Calculated properties

Calculations on a C atom (bonded to 3 H and O; one of 3 alike) of intact adsorbed Si(nPr)(OMe)3 on clean (100) surface of TiN (areal coverage of 0.56 per square nanometer) with r2SCAN ΔSCF on r2SCAN+rVV10 geometries (remark: not checked against measurements; the hole is probably overscreened in this small cell) yield a core-level C 1s binding-energy shift (relative to C bonded to 3 H and O in gaseous Si(nPr)(OMe)3, a mean over 3 such atoms, after adding the adsorbate-free surface's work function) of -1.87 eV and a final-state (screening) part of the C 1s shift (relative to C bonded to 3 H and O in gaseous Si(nPr)(OMe)3, a mean over 3 such atoms, after adding the adsorbate-free surface's work function) of -2.09 eV. With r2SCAN on HSE06 geometries, we obtain for Au on Si's site in 3C-SiC (F-43m) (3C polytype, charge -2, spin 1/2, about Cs symmetry, nucleus: Si with 4 C at 1.82 to 1.90 Å, 1.82 Å from the atom with the most spin) (remark: the isotropic part lacks core polarization) an isotropic ²⁹Si hyperfine coupling a of 15.3 MHz and an axial ²⁹Si hyperfine coupling b (A∥ = a + 2b) of 0.23 MHz. With optB88-vdW//rev-vdW-DF2, we obtain for SiH3CH3 adsorbate on the Co/Si-terminated CoSi(100) surface carrying 1.9 C2H5C5H4 per nm² (A = 1.56 nm²) (remark: the same calculation in rev-vdW-DF2 missed its lab check on clean surfaces; it may split as it lands) an adsorption energy (negative if bound) of -1.15 eV. With r2SCAN+rVV10, we obtain for the band of the C-O stretch of CO bonded to three Cu (one mode per cell) at the reacting site after the step Mo(CO)6 → Mo(CO)5* + CO* on pristine Cu(111) (simulation cell of 0.9 nm²) (remark: the product may have lower forms) a mean length of the stretching bonds of 1.165 Å and a Cartesian force constant between the bond's two atoms (along the bond) of 87.7 eV/Å². Calculations on H interstitial defect in a low-density amorphous InGaZnO4 network (5.24 g cm⁻³) with HSE06 (relaxed in HSE06) (remark: a learned potential made the glass; the activation energy is too high, to judge by measurements) yield a standard deviation over samples of the long-range migration barrier from the deepest site (charge +1) of 0.13 eV. Calculations on a substitutional Ca impurity at the Ga site adjacent to a substitutional Li impurity at the Ga site (CaGa–LiGa) in β-Ga2O3 (C2/m) (charge -2, spin 1/2, on the Ga site with 4 O at a mean 1.84 Å and the Ga site with 6 O at a mean 2.00 Å, about C1 symmetry, nucleus: Ga with 6 O at 1.93 to 2.03 Å, 1.93 Å from the atom with the most spin) with PBEsol on HSE06 geometries (remark: the isotropic part lacks core polarization) yield an isotropic ⁶⁹Ga hyperfine coupling a of -85.1 MHz and an axial ⁶⁹Ga hyperfine coupling b (A∥ = a + 2b) of -0.73 MHz. With HSE06 on r2SCAN geometries, we obtain for a Zn atom (bonded to 4 O at 1.93 to 2.10 Å) in indium zinc oxide (amorphous, 1 In per 5 Zn) (no defects, quench #6) (remark: such values missed their lab check; a learned potential made the glass) a quadrupole coupling C_Q of ⁶⁷Zn of -24.6 MHz. Calculations on a surface In atom (bonded to 3 P, and to N of the adsorbate; 0.3 Å below the adsorbate-free surface's top heavy atom) beside intact adsorbed SiMe3(NMe2) on bare InP(110) (coverage 0.68 per nm²) with r2SCAN on r2SCAN+rVV10 geometries yield a Bader charge of In (ground state) of 0.99 e and a Bader charge of In (with the core hole, counting its charge) of 1.15 e. With DFT-r2SCAN, we obtain for a Se substitutional adjacent to interstitial Ni (Se(Si)–Ni(i)) in Si-I (spin magnetic moments of 0 and 1 μB in charge states +2 and +1, respectively) (remark: such values missed their lab check) a relaxation energy (charge +2, from the geometry of charge +1) of 0.05 eV, a Huang Rhys factor (charge +2, from the geometry of charge +1) of 2.4, an effective phonon energy (charge +2, along the +2/+1 configuration coordinate) of 19 meV, a relaxation energy (charge +1, from the geometry of charge +2) of 0.04 eV, a Huang Rhys factor (charge +1, from the geometry of charge +2) of 2.6 and an effective phonon energy (charge +1, along the +2/+1 configuration coordinate) of 17 meV. With RPBE//r2SCAN+rVV10, we obtain for the reaction C2H5* → H* + C2H4(g) (β-hydride elimination; the group's β H atom goes to the In atom that bore the alkyl) at two neighbouring top atoms (In-C2H5 and In-H) on otherwise H-covered InN(0001) (H on three top atoms in four, 1.30 nm² cell) (remark: not checked against measurements) an activation barrier (largest rise from a minimum to a saddle) of 1.12 eV, a reverse barrier (from an intermediate) of 1.01 eV and an overall barrier (largest rise from any state to a later one, desorption included) of 1.12 eV. Calculations on the product complex for the gas-phase protonolysis reaction Ir(OH)2F4 + H2O → Ir(OH)3F3 + HF (quartet electronic state) with ωB97X-D3(BJ) yield a H-F distance (bond that the reaction forms) of 0.95 Å and a H-F Mayer bond order (bond that the reaction forms) of 0.88. Calculations on a single Sn atom adsorbed on Au(111) with transition-state theory on PBEsol with r2SCAN+rVV10's prefactor (remark: the same calculation in r2SCAN+rVV10 missed its lab check on barriers; the prefactor is assumed, and may be tenfold off) yield a rate per path of exchange with a surface atom (25 °C) of 1.4 s⁻¹, a rate per path of exchange with a surface atom (100 °C) of 370 s⁻¹, a rate per path of exchange with a surface atom (250 °C) of 220000 s⁻¹ and a rate per path of exchange with a surface atom (400 °C) of 7.6e+06 s⁻¹.